{"compound": "gas-phase reaction cyclo[CH2CH2CH2CH2CH2] → cyclo[CH2CH2CH2CHCH] + H2", "method": "transition-state theory on ωB97M-V//PBE0-D3(BJ) with Lindemann falloff", "remark": "this method missed its lab check on main-group rates", "log10 k (s⁻¹) at 300 °C in 100 Pa N₂": -29.8}
{"compound": "the gas-phase reaction SiH3OCH(CH2N(CH3)2)(CH3) → Hdmap + SiH2", "system": "Hdmap: 1-dimethylamino-2-propanol", "method": "transition-state theory on PBE0-D3(BJ) with Lindemann falloff", "remark": "the same calculation in ωB97M-V missed its lab check on main-group rates; the saddle lies below the separated products", "log10 k (s⁻¹) at 300 °C in 100 Pa N₂": -10.5}
{"compound": "gas-phase reaction Al(C2H5)2I → AlH(C2H5)I + C2H4", "method": "transition-state theory on CCSD(T)//PBE0-D3(BJ) with Lindemann falloff", "remark": "the same calculation in ωB97M-V missed its lab check on main-group rates", "log10 k (s⁻¹) at 300 °C in 100 Pa N₂": -0.1}
{"compound": "inward diffusive transport of H at the mixed Al–Sc termination of Al₃Sc(111)", "system": "1.1 × 10¹⁴ H atoms/cm², from the preferred adsorption site to the preferred site up to 2.15 Å below the surface, tunneling not included", "method": "rev-vdW-DF2 + harmonic transition-state theory", "remark": "not checked against measurements", "log₁₀(k/s⁻¹) at 200 °C": 6.6, "log₁₀(k/s⁻¹) at 300 °C": 7.8, "log₁₀(k/s⁻¹) at 400 °C": 8.7}
{"compound": "gas-phase reaction Al(CH2CHCH2)(CH3)2 → Al(CH2CHCH)(CH3) + CH4", "method": "transition-state theory on CCSD(T)//PBE0-D3(BJ) with Lindemann falloff", "remark": "the same calculation in ωB97M-V missed its lab check on main-group rates", "log10 k (s⁻¹) at 300 °C in 100 Pa N₂": -6.3}
{"compound": "Zn₂SiO₄ with an amorphous structure", "system": "reaction Si-O + H2O → Si-OH + H-O of one molecule with one Si-O bond, one typical bond, r(Si–O) = 1.62 Å, CN(attacked Si) = 4 O, CN(leaving O) = 1 Si + 2 Zn, θ at O = 120°, 141° relative to the bond", "method": "transition-state theory on r2SCAN+rVV10", "remark": "not checked against measurements; a learned potential made the glass; other bonds change too; may be several orders of magnitude too high; the search is unsure in glasses with a metal; the highest of 2 saddles; includes the molecule's move from another atom, where it may react more easily; rough, as the saddle's unstable mode wasn't resolved; the attacked bond doesn't fully break; no tunnelling or back reaction", "base-10 logarithm of the unimolecular rate constant in s⁻¹ for reaction of the pre-reactive complex at 25 °C": 5.0}
{"compound": "porous organosilicate glass (SiCOH) with two methyl groups to three Si (modelled as Si27C18O45H54)", "system": "reaction Si-CH3 + H2O → Si-OH + CH4 of one molecule with one Si-CH3 bond, at one 1.84 Å bond picked as typical, with the attacked Si bonded to 3 O and 1 C, and the leaving C to 3 H and 1 Si at angles of 111°, 111° and 112° to the bond", "method": "transition-state theory on r2SCAN+rVV10", "remark": "not checked against measurements; the glass is a bond-switching model; may be several orders of magnitude too high; no tunnelling or back reaction", "base-10 logarithm of the unimolecular rate constant in s⁻¹ for reaction of the pre-reactive complex at 25 °C": -21.1, "log10 per-bond rate (s⁻¹, equilibrated with 1 bar of gas, 25 °C)": -25.4}
{"compound": "gas-phase reaction Ta(N(CH3)2)5 → TaH(N(CH3)2)4 + CH3NCH2", "method": "transition-state theory on ωB97M-V//PBE0-D3(BJ) with Lindemann falloff", "remark": "this method missed its lab check on main-group rates; the saddle lies below the separated products", "log10 k (s⁻¹) at 300 °C in 100 Pa N₂": -0.7}
{"compound": "inward migration of atomic hydrogen at the (111) surface of iridium", "system": "1.7 × 10¹⁴ H atoms/cm², from the preferred adsorption site to the preferred site up to 2.15 Å below the surface, tunneling not included", "method": "BEEF-vdW + harmonic transition-state theory on rescaled rev-vdW-DF2 geometries and vibrations", "log₁₀(k/s⁻¹) at 200 °C": -4.5, "log₁₀(k/s⁻¹) at 300 °C": -1.5, "log₁₀(k/s⁻¹) at 400 °C": 0.6}
{"compound": "inward migration of atomic oxygen at the (110) surface of tantalum", "system": "θ_O = 1.6 atoms/nm², lowest surface minimum → lowest subsurface minimum ≤ 2.15 Å deep", "method": "r2SCAN+rVV10 + harmonic transition-state theory on rescaled rev-vdW-DF2 geometries and vibrations", "log₁₀(k/s⁻¹) at 200 °C": -8.8, "log₁₀(k/s⁻¹) at 300 °C": -5.0, "log₁₀(k/s⁻¹) at 400 °C": -2.3}
{"compound": "amorphous Al2SiO5", "system": "reaction Si-O + NH3 → Si-NH2 + H-O of one molecule with one Si-O bond, at one 1.57 Å bond picked as typical, with the attacked Si bonded to 4 O, and the leaving O to 1 Si and 1 Al at an angle of 162° to the bond", "method": "transition-state theory on r2SCAN+rVV10", "remark": "not checked against measurements; a learned potential made the glass; other bonds change too; may be several orders of magnitude too high; the search is unsure in glasses with a metal; includes the molecule's move from another atom, where it may react more easily; the attacked bond doesn't fully break; no tunnelling or back reaction", "base-10 logarithm of the unimolecular rate constant in s⁻¹ for reaction of the pre-reactive complex at 25 °C": -50.0}
{"compound": "near-surface H out-diffusion in Pt(111)", "system": "the most weakly bound atom of an adsorbed layer of 14.8 H atoms/nm² (7 per cell), with the others left on the surface, from its most stable site 2.15 to 4.3 Å deep to that up to 2.15 Å deep, no tunneling", "method": "RPBE + harmonic transition-state theory on rescaled rev-vdW-DF2 geometries and vibrations", "remark": "not checked against measurements", "log₁₀(k/s⁻¹) at 200 °C": 12.3, "log₁₀(k/s⁻¹) at 300 °C": 12.4, "log₁₀(k/s⁻¹) at 400 °C": 12.6}
{"compound": "near-surface N out-diffusion in Rh(111)", "system": "adsorbate density 5.3 N nm⁻² (3/cell), subsurface-to-surface path of the weakest-bound atom between its lowest-energy sites, initial depth up to 2.15 Å, remaining adsorbates on the surface", "method": "BEEF-vdW + harmonic transition-state theory on rescaled rev-vdW-DF2 geometries and vibrations", "remark": "not checked against measurements", "log₁₀(k/s⁻¹) at 200 °C": 7.8, "log₁₀(k/s⁻¹) at 300 °C": 8.7, "log₁₀(k/s⁻¹) at 400 °C": 9.4}
{"compound": "Al₂O₃ with an amorphous structure", "system": "reaction Al-O + H2 → Al-H + H-O of one molecule with one Al-O bond, for one representative 1.78 Å Al–O bond, attacked Al coordinated by 5 O, leaving O by 3 Al, at 129° and 136° to the breaking bond", "method": "transition-state theory on r2SCAN+rVV10", "remark": "not checked against measurements; a learned potential made the glass; other bonds change too; may be several orders of magnitude too high; the search is unsure in glasses with a metal; rough, as the saddle's unstable mode wasn't resolved; the attacked bond doesn't fully break; a higher saddle may lie on the way; no tunnelling or back reaction", "base-10 logarithm of the unimolecular rate constant in s⁻¹ for reaction of the pre-reactive complex at 25 °C": -34.0, "log10 per-bond rate (s⁻¹, equilibrated with 1 bar of gas, 25 °C)": -46.0}
{"compound": "Si₂N₂O with an amorphous structure", "system": "reaction Si-N + H2O → Si-OH + H-N of one molecule with one Si-N bond, for one representative 1.75 Å Si–N bond, attacked Si coordinated by 4 N, leaving N by 3 Si, at 90° and 151° to the breaking bond", "method": "transition-state theory on r2SCAN+rVV10", "remark": "not checked against measurements; a learned potential made the glass; other bonds change too; may be several orders of magnitude too high; includes the molecule's move from another atom, where it may react more easily; no tunnelling or back reaction", "base-10 logarithm of the unimolecular rate constant in s⁻¹ for reaction of the pre-reactive complex at 25 °C": -25.9}
{"compound": "amorphous SiBCN with 8% H (modelled as Si28B24N54C8H10)", "system": "reaction Si-N + H2O → Si-OH + H-N of one molecule with one Si-N bond, at one 1.72 Å bond picked as typical, with the attacked Si bonded to 3 N and 1 C, and the leaving N to 1 B and 2 Si at angles of 108° and 117° to the bond", "method": "transition-state theory on r2SCAN+rVV10", "remark": "not checked against measurements; the glass is a bond-switching model; other bonds change too; this glass's gap and easiest reactions may be those of defects; may be several orders of magnitude too high; includes the molecule's move from another atom, where it may react more easily; the attacked bond doesn't fully break; no tunnelling or back reaction", "base-10 logarithm of the unimolecular rate constant in s⁻¹ for reaction of the pre-reactive complex at 25 °C": -9.0}